[DFT-HSE06] Ba2IrO4 [I4/mmm] (remark: doubtful: it includes the strain energy of another functional's geometry): formation energy = -1.95 eV per atom
[DFT-r2SCAN] Ti-Pt compound Ti₅Pt₃ [Cmmm, orthorhombic]: formation energy = -0.77 eV per atom
[DFT-HSE06] Li₂Ba₂ZrS₅ (lithium barium zirconium sulfide) [C2/m, monoclinic]: formation energy = -1.94 eV per atom
[TM] BiSb5Se9 [Cm] (remark: doubtful: it includes the strain energy of another functional's geometry): formation energy = -0.29 eV per atom
[SCAN] Hf₂TiN₂ (hafnium titanium nitride) [C2/m, monoclinic] (remark: doubtful: it includes the strain energy of another functional's geometry): formation energy = -1.67 eV per atom
[GAM] TiSn2 [Fddd] (remark: doubtful: it includes the strain energy of another functional's geometry): formation energy = -0.19 eV per atom
[BEEF-vdW] BaCaCuO₃ (barium calcium copper oxide) [C2/m, monoclinic] (remark: doubtful: it includes the strain energy of another functional's geometry): formation energy = -2.12 eV per atom
[DFT-r2SCAN] Sc₂FeSi₂ (scandium iron silicide) [C2/m, monoclinic]: formation energy = -0.71 eV per atom
[DFT-r2SCAN] Si₂CSn [P2/m, monoclinic]: formation energy = 0.44 eV per atom
[vdW-DF2] HfTa2WC4 [Cm]: formation energy = -0.51 eV per atom
[DFT-PBEsol] Fe2Si8As3P5 [P1]: formation energy = -0.28 eV per atom
[DFT-HSE06] alpha-PbO2 [Pbcn] (remark: doubtful: it includes the strain energy of another functional's geometry): formation energy = -0.79 eV per atom; vs measured: formation enthalpy -63.2 kcal/mol (α, 298 K)